- CaF2-type nickel disilicide, under uniaxial strain of +1.5% in the [001] direction: GFN1-xTB (tight binding) softest optical mode frequency at q = 0 (negative if unstable) 164.1 cm-1